Computed values

amorphous In-Zn mixed oxide with a molar In-to-Zn ratio of 1:1, O atom (bonded to 3 In; 3.84 Å from the defect) at interstitial H (charge -1; as H on metal; nearest metals Zn at 1.7 Å, In at 1.8 Å, Zn at 2.5 Å, In at 2.8 Å and Zn at 3.3 Å); DFT (r2SCAN) (remark: such values missed their lab check; a learned potential made the glass; usually not the lowest form at this charge); ¹⁷O C_Q 5.56 MHz; η_Q 0.30
charge-compensated Al/Y co-doped polar orthorhombic ZrO₂ (Pca2_1) with Al on 3.12% and Y on 3.12% of cation sites and vacancies on 1.56% of O sites, stress-free, single Zr₃₀AlYO₆₃ special quasirandom structure, lowest-barrier path found without constraints for polarization reversal in 32 formula units; DFT-PBEsol (remark: not checked against measurements); activation barrier for ferroelectric switching 15.9 meV per formula unit
gaseous InMe2(NEt2), name: (diethylamido)dimethylindium; ωB97M-V//ωB97X-D3(BJ); N 2p contribution to the orbital from which the electron is removed in vertical ionisation 72 %; C 2p contribution to the orbital from which the electron is removed in vertical ionisation 10 %; H 1s contribution to the orbital from which the electron is removed in vertical ionisation 8 %; In 5p contribution to the orbital from which the electron is removed in vertical ionisation 6 %; r_rms of the orbital vacated on vertical ionisation 1.6 angstrom
ordered Hf₀.₅Zr₀.₅O₂ in P1̄, no. 2, Sb at the Zr position (Sb_{Zr}), chemically ordered alloy; DD-RSH-CAM (remark: this method missed its lab check); (+/-) transition level above the valence band 3.92 eV; (+/-) transition level below the conduction band 2.59 eV
bare Cu(111) slab, (diisopropylamino)silane adsorbed on a full inhibitor layer of butanethiol (bound by BuSH → C4H9S* + ½ H2; 6.1 per nm²), 1.48 nm² surface unit cell; optB88-vdW//r2SCAN+rVV10 (remark: not checked against measurements); adsorption energy for molecular (undissociated) adsorption, negative if favorable -0.54 eV
gas-phase reaction TaF5(OMe2) → TaF5 + Me2O; a collision-limit estimate on PBE0-D3(BJ) (remark: not checked against measurements); log10 k_∞ (s⁻¹), upper bound, 200 °C 7.3; log10 k_∞ (s⁻¹), upper bound, 300 °C 9.1; log10 k_∞ (s⁻¹), upper bound, 400 °C 10.3
N vacancy near the Si₃N₄-on-Si(001) interface after O addition to the defect, in the silicon, 0.1 Å away from interface 1; DFT (r2SCAN) (remark: one site in one model; one charge is only metastable; the same calculation in HSE06 missed its lab check); thermodynamic charge-state transition energy (0/-1) from the top of the silicon valence band 0.94 eV
reaction Ru(tmm)(CO)3* → Ru(CO)3* + tmm* on Ru/Si-terminated CsCl-type RuSi(110), tmm: trimethylenemethane; r2SCAN+rVV10//rev-vdW-DF2 (remark: this method puts whole depositions too far uphill); ΔE_rxn (species adsorbed separately) -2.06 eV
B-doped wurtzite Al₀.₇₅Sc₀.₂₅N with B on 8.33% of cation sites, (0001) thin film under 0% biaxial strain, one quasirandom Al₃₂Sc₁₂B₄N₄₈ supercell; HSE06 on r2SCAN+rVV10 geometries (remark: this method missed its lab check); calculated band gap (counting any defect levels) 3.38 eV
amorphous In-Ga-Zn oxide (In:Ga:Zn = 2:2:1), O atom (bonded to 1 In and 2 Ga at 1.82 to 2.23 Å), defect-free, quenched sample 3; LAK on r2SCAN geometries (remark: such values missed their lab check; a learned potential made the glass); ¹⁷O C_Q 4.71 MHz
gas-phase dissociation WOCl4(NHMe2)⁺ (in loosely held pieces) → WOCl4 + HNMe2⁺; ωB97M-V//ωB97X-D3(BJ) (remark: not checked against measurements); ΔE_diss(0 K) 0.48 eV
gaseous WI3, name: tungsten triiodide; ωB97M-V//ωB97X-D3(BJ) (remark: not checked against measurements); ionisation energy (vertical) 7.89 eV; electron affinity E(optimized neutral) − E(optimized anion) 2.49 eV